At the optB88-vdW//rev-vdW-DF2 level, SiF3 adsorbed on Si-terminated MnP-type RhSi(011) (axes b < a < c) precovered with 15.2 Si per nm² (1.58 nm² cell) (remark: the same calculation in rev-vdW-DF2 missed its lab check on clean surfaces) shows a formation energy relative to HF(g), SiH<sub>4</sub>(g) and H<sub>2</sub>(g) of -4.70 eV and a ΔE<sub>ads</sub> relative to the clean surface (positive = weaker adsorption) of 0.28 eV.
According to r²SCAN, a substitutional Os impurity at the Ti site in tetragonal strontium titanate in I4/mcm (net spin 0 μB at charge +4 and 1 μB at charge +3) (remark: the carrier changes its orbital on the way; depends on the cell's size; may include a distortion of the host itself; from an extrapolated curve; such barriers missed their lab check, and real ones can be far lower) has a classical activation energy for electron capture at charge +4, from the CC diagram of 0.57 eV.
According to one-shot HSE06 on r2SCAN+rVV10 orbitals and geometries, a slab model of the orthorhombic Pca21 Hf<sub>0.5</sub>Zr<sub>0.5</sub>O<sub>2</sub> (001) surface (free-standing, 6 cation layers) (polar axis c, Hf and Zr in alternate planes, 1×2 cell, with 2 × (OH⁻ added on the positive face and H⁺ added on the negative face), doped with 2 Nd for Hf and 1 O vacancy per 53 Å² cell, dopants in the outermost cation layer at the polarization's negative face) (remark: not checked against measurements) has a solution energy of neodymium for host + hexagonal Nd<sub>2</sub>O<sub>3</sub> → Nd-doped host + monoclinic HfO<sub>2</sub> of -0.624 eV per Nd.
At the rev-vdW-DF2 level, a supported Re_4 cluster on a single layer of MoS<sub>2</sub> (unreacted with the surface) (remark: the same calculation in r2SCAN+rVV10 missed its lab check; rests on an intact structure that is metastable against reacting with the surface; the program warned about an electronic state) shows a total energy difference, heaped or upright configuration minus flat-lying configuration of -1.49 eV.
At the HSE06 on r2SCAN geometries level, an O atom (bonded to 2 Ga and 2 Zn; to 1 Ga and 2 Zn without the defect; 3.35 Å from the defect) at interstitial H (charge +1; as a hydroxyl; nearest metals Ga at 2.4 Å, Zn at 2.4 Å, Ga at 2.7 Å, Ga at 2.7 Å and Zn at 2.9 Å) in amorphous Ga-Zn mixed oxide with a molar Ga-to-Zn ratio of 1:1 (remark: such values missed their lab check; a learned potential made the glass; includes a lasting rearrangement of the glass) shows an oxygen-17 quadrupolar coupling C_Q of -3.51 MHz.
At the r2SCAN ΔSCF on r2SCAN+rVV10 geometries level, a C atom (in C8H17CoN2; bonded to H, N and 2 C; one of 2 alike) of the adsorbed product of the step O-H* + Co(iPr-amd)2 → O-Co(iPr-amd)* + HiPr-amd (iPr-amd = N,N'-diisopropylacetamidinato) on OH-terminated α-cristobalite SiO<sub>2</sub>(101) bearing 4.9 single Si–OH groups per square nanometer (coverage 0.61 per nm²) (remark: its lab check passed, but had no case like this; the product may have lower forms) shows a binding energy E<sub>b</sub> of the carbon 1s level with respect to the vacuum level of the surface without adsorbates (calibrated to one measured line) of 291.04 eV.
According to rev-vdW-DF2 with HSE06 band edges, a substitutional Ba impurity at the Li site in rhombohedral lithium niobate in R3c (with the pure elements as reservoirs) (remark: not converged with the cell's size; not checked against measurements) has a midgap formation energy of -0.33 eV and an energetically most favorable charge state, Fermi level halfway between VBM and CBM of 1 e.
According to r²SCAN, an O atom (bonded to 2 Ga and 1 Zn; 1.67 Å from the defect) at interstitial H (charge +1; as a hydroxyl; nearest metals Zn at 2.3 Å, Ga at 2.3 Å, Zn at 2.8 Å, Ga at 2.9 Å and Ga at 3.0 Å) in amorphous InGaZnO_x (In/Ga/Zn molar ratio 1/3/2) (remark: not checked against measurements; a learned potential made the glass; includes a lasting rearrangement of the glass; without the cell's charged background, about 0.2 eV higher per unit of positive charge; with the core hole its sign may differ) has an initial-state O 1s core-level binding energy shift relative to the O average in the defect-free film of 0.09 eV and a defect-induced initial-state shift in the O 1s binding energy of the same atom of 0.34 eV.
According to PBEsol ΔSCF on r2SCAN+rVV10 geometries, a C atom (bonded to 2 H, C and Al; one of 2 alike) of intact adsorbed AlEt3 on bare GaN(10-10) (coverage 1.01 per nm²) (remark: its lab check passed, but had no case like this; at best metastable, as a reacted form is lower) has a binding energy E<sub>b</sub> of the carbon 1s level with respect to the vacuum level of the surface without adsorbates (calibrated to one measured line) of 288.65 eV.
According to RPBE on rescaled r2SCAN geometries, a free-standing 0.64 nm diameter [10-10] nanowire of Pd2Al3 in P-3m1 (15 atoms per repeat, as Al9Pd6) (remark: partly reconstructed from the ideal cut) has a density of states at the Fermi level of 0.555 states/(eV atom).
According to r2SCAN-D4//ωB97X-D3(BJ), the gas-phase dissociative electron attachment e⁻ + TeH(NHtBu) → Te(NHtBu)⁻ + H (remark: not checked against measurements) has a thermochemical threshold at 0 K of 0.95 eV.
According to LAK with a full core hole on r2SCAN geometries, a hydroxyl's O at interstitial H (charge +1) in InGaZnO<sub>4</sub> in the amorphous phase (remark: such values missed their lab check; a learned potential made the glass; some sites aren't minima in HSE06; some sites include a lasting rearrangement of the glass) has an average O K-edge XAS onset for the 12 atoms with 1 In and 2 Zn nearest neighbors (σ<sub>abs</sub> = 0.25 Mb, 1 eV broadening, calibrated against the measured peak of ZnO) of 533.71 eV, an O K-edge NEXAFS centroid position (528 to 548 eV, broadened by 1 eV, energy axis calibrated on the experimental ZnO peak, mean of 66 absorbing sites) of 539.41 eV, a min E<sub>centroid</sub> across 66 sites for O K-edge XAS (528–548 eV, 1 eV broadening, calibrated on the measured ZnO peak) of 538.92 eV, an O K-edge absorption centroid (528–548 eV, 1 eV broadening, calibrated to the measured ZnO peak, maximum over 66 sites) of 540.10 eV and a 1σ spread of the O K-edge absorption centroid over 66 sites of 0.24 eV.